Calculated properties

formula & space group & case & functional & result \\
\hline
yttrium copper fluoride (YCuF6) & R-3, rhombohedral & Zn_Cu defect, 1 out of 4 & r²SCAN & a 5.192 angstrom; unit cell dimension c 14.24 angstrom; average distance from the dopant site to its 6 nearest neighbors 1.922 angstrom; change in cell volume per atom 0.837 % \\
Sr2GeO4 & Ama2, orthorhombic & - & HSE06 & a 7.921 angstrom; length of lattice vector b 9.398 angstrom; unit cell dimension c 5.865 angstrom \\
Mo8Ru & I4/mmm & - & r²SCAN & a 9.412 angstrom; unit cell dimension c 3.141 angstrom \\
Pt2CuAl2 intermetallic & P4/mbm, tetragonal & Au_Pt defect, 1 out of 12 & r²SCAN & a 7.266 angstrom; unit cell dimension c 2.818 angstrom; average distance from the dopant site to its 11 nearest neighbors 2.728 angstrom; change in cell volume per atom 0.706 % \\